DFT-PBEsol run on lone copper adatom at a close-packed step on Cu(100) whose edge has cobalt in every second site (remark: the same calculation in r2SCAN+rVV10 missed its lab check on barriers; the added element's arrangement is assumed) finished: upper-terrace diffusion barrier (hopping) = 0.635 eV, hopping activation energy along the base of the step = 0.373 eV, step-descent barrier by hopping, from the upper step edge = 0.828 eV, Ehrlich–Schwoebel barrier for hopping (step-descent saddle energy minus terrace saddle energy) = 0.122 eV, exchange barrier for interlayer transport down the step, measured from the upper-edge site = 0.592 eV, Schwoebel barrier for exchange at the step edge (descent saddle less terrace saddle) = -0.114 eV
RPBE run on single Ir adatom at a B-type step on Ir(111) (remark: the same calculation in r2SCAN+rVV10 missed its lab check on barriers) finished: upper-terrace diffusion barrier (hopping) = 0.373 eV, hopping activation energy along the base of the step = 0.879 eV, step-descent barrier by hopping, from the upper step edge = 0.377 eV, Ehrlich–Schwoebel barrier for hopping (step-descent saddle energy minus terrace saddle energy) = -0.274 eV, exchange barrier for interlayer transport down the step, measured from the upper-edge site = 0.632 eV, Schwoebel barrier for exchange at the step edge (descent saddle less terrace saddle) = -0.019 eV
DFT-PBEsol run on isolated Rh adatom at the B-type step (triangular microfacet) on Ru(0001) (remark: the same calculation in r2SCAN+rVV10 missed its lab check on barriers) finished: upper-terrace diffusion barrier (hopping) = 0.486 eV, hopping activation energy along the base of the step = 0.585 eV, step-descent barrier by hopping, from the upper step edge = 0.514 eV, Ehrlich–Schwoebel barrier for hopping (step-descent saddle energy minus terrace saddle energy) = 0.204 eV, exchange barrier for interlayer transport down the step, measured from the upper-edge site = 0.785 eV, Schwoebel barrier for exchange at the step edge (descent saddle less terrace saddle) = 0.475 eV
DFT-PBEsol run on isolated Co adatom at the B-type step (triangular microfacet) on Pt(111) (remark: the same calculation in r2SCAN+rVV10 missed its lab check on barriers) finished: upper-terrace diffusion barrier (hopping) = 0.254 eV, hopping activation energy along the base of the step = 0.278 eV, step-descent barrier by hopping, from the upper step edge = 0.516 eV, Ehrlich–Schwoebel barrier for hopping (step-descent saddle energy minus terrace saddle energy) = 0.227 eV, exchange barrier for interlayer transport down the step, measured from the upper-edge site = 0.524 eV, Schwoebel barrier for exchange at the step edge (descent saddle less terrace saddle) = 0.235 eV
RPBE run on one adsorbed Rh atom at an A-type step (square microfacet) of Rh(111) with an alternating Rh–Ru step edge (remark: the same calculation in r2SCAN+rVV10 missed its lab check on barriers; the slab's magnetism may be an artefact; the added element's arrangement is assumed) finished: upper-terrace diffusion barrier (hopping) = 0.240 eV, hopping activation energy along the base of the step = 0.828 eV, step-descent barrier by hopping, from the upper step edge = 0.464 eV, Ehrlich–Schwoebel barrier for hopping (step-descent saddle energy minus terrace saddle energy) = 0.007 eV, exchange barrier for interlayer transport down the step, measured from the upper-edge site = 0.409 eV, Schwoebel barrier for exchange at the step edge (descent saddle less terrace saddle) = -0.048 eV
RPBE run on Sb monomer at a close-packed step on Mo(110) (remark: the same calculation in r2SCAN+rVV10 missed its lab check on barriers) finished: upper-terrace diffusion barrier (hopping) = 0.553 eV, hopping activation energy along the base of the step = 0.447 eV, step-descent barrier by hopping, from the upper step edge = 0.761 eV, Ehrlich–Schwoebel barrier for hopping (step-descent saddle energy minus terrace saddle energy) = 0.441 eV, exchange barrier for interlayer transport down the step, measured from the upper-edge site = 0.965 eV, Schwoebel barrier for exchange at the step edge (descent saddle less terrace saddle) = 0.645 eV
RPBE run on a single Ru adatom at a close-packed step of Ta(110) (remark: the same calculation in r2SCAN+rVV10 missed its lab check on barriers) finished: upper-terrace diffusion barrier (hopping) = 0.608 eV, hopping activation energy along the base of the step = 0.526 eV, step-descent barrier by hopping, from the upper step edge = 1.698 eV, Ehrlich–Schwoebel barrier for hopping (step-descent saddle energy minus terrace saddle energy) = 1.045 eV, exchange barrier for interlayer transport down the step, measured from the upper-edge site = 0.834 eV, Schwoebel barrier for exchange at the step edge (descent saddle less terrace saddle) = 0.180 eV